Computed values

With r2SCAN, we obtain for Ag2CdSnSe2S2 (C2) a theoretical density of 5.29 g/cc, an energy above the lowest-energy combination of other phases of -1 meV atom⁻¹ and an atomization energy per atom of 3.07 eV per atom. With r2SCAN+U+rVV10, we obtain for Mg2MnF6 (#136) a shear modulus G of 43 GPa and a Young's modulus E of 114 GPa.